Simulation summary

- SeCl2 (P212121): r2SCAN+D4, under hydrostatic pressure bulk modulus under hydrostatic pressure 9 GPa
- MgBeS2 (I-42d): r2SCAN, under hydrostatic pressure bulk modulus under hydrostatic pressure 75 GPa